DFT results

r²SCAN gives PbSb2O6-type CaSb2O6 (P-31m) a binding energy of a hydrogen-like donor of 99.56 meV, an orbital radius of a hydrogen-like donor of 8.3 Å and a static permittivity that screens a point charge of 8.8.

r²SCAN gives CaSbAsO6 (P312) a binding energy of a hydrogen-like donor of 94.54 meV, an orbital radius of a hydrogen-like donor of 8.2 Å and a static permittivity that screens a point charge of 9.4.